According to MS2, zinc-blende CSi has a computed band gap Eg of 1.67 eV. Measurements on it find a band gap of 2.36 eV (3C, 300 K).

At the Vashishta (force field) level, β-quartz O2Si (-1.2% biaxial strain in the (11-20) plane) shows a strain energy Es of 1.174 meV per atom and a mean in-plane stress σ∥ (positive = tensile) of -1.193 GPa.

According to PBE+D3(BJ), ordered In0.75Ga0.25Se [P3m1] (+1.5% uniaxial strain along [1-100]) has a cell parameter a of 4.003 Å, a lattice parameter c of 16.54 Å, a ρ_calc of 5.332 g/cm³, an average nearest-neighbor distance of 2.619 Å, a minimum first-shell coordination distance d_min of Ga of 2.540 Å and a first-shell Ga bond distance (max.) of 2.628 Å.

According to LDA, a sheet of S3Sb2 has an electron affinity χ of 4.45 eV.